(212) ZrMoN2 surface (Pnma) | r²SCAN | surface energy σ 2.18 J/m^2
(110) Ba8BiRh7F40 surface (P-1) | r²SCAN (remark: perhaps lowered by a distortion) | surface energy σ 0.62 J/m^2
(301) Nb5Si3 surface (I4/mcm) | r²SCAN | surface energy σ 2.52 J/m^2
(311) Zr4Zn2N surface (Fd-3m) | r2SCAN+rVV10 | surface energy σ 2.21 J/m^2
(10-1) Y4N2Te2S surface (C2/m) | r2SCAN+rVV10 | surface energy σ 0.96 J/m^2
YGaI (P-3m1), (0001) surface | r2SCAN+rVV10 | surface energy σ 0.12 J/m^2
(101) Rb2Se2O5 surface (P1) | r²SCAN | surface energy σ 0.26 J/m^2
(112) MnFeSn4 surface (I422) | r²SCAN | surface energy σ 0.76 J/m^2
(10-12) Nb4GaC3 surface (P63/mmc) | r²SCAN | surface energy σ 2.41 J/m^2
(221) HfRu3B surface (Pm-3m) | r²SCAN | surface energy σ 3.00 J/m^2
(10-11) Hf2NbMn8Al surface (P3m1) | r²SCAN | surface energy σ 2.11 J/m^2
(110) fcc Hf surface | r²SCAN | surface energy σ 1.90 J/m^2
CsTe2O6 (R-3m), (02-21) surface | r²SCAN | surface energy σ 0.71 J/m^2
(100) Cu3Ir4O12 surface (Im-3) | r²SCAN | surface energy σ 1.36 J/m^2
(110) HfPtZn surface (Pnma) | PBEsol | surface energy σ 1.79 J/m^2
LiTl2CuSe4 (I-4), (102) surface | r²SCAN | surface energy σ 0.38 J/m^2